DFT results

| compound | case | theory | remark | result |
|---|---|---|---|---|
| HfCl4 on clean β-Mo2N(001) | coverage 0.69 per nm², intact | vdW-DF2 | the surface is metastable, as it has a lower form | shortest bond from adsorbate Hf to surface Mo 3.01 Å |
| Hf(OiPr)4 adsorbed on bare Mo(110) | coverage 0.65 per nm², intact | r²SCAN+rVV10 | - | shortest bond from adsorbate Hf to surface Mo 2.83 Å; shortest bond from adsorbate O to surface Mo 2.10 Å; largest adsorption-induced change in Hf-O bond length 0.231 Å; largest adsorption-induced change in C-O bond length 0.035 Å; largest adsorption-induced change in C-H bond length 0.023 Å |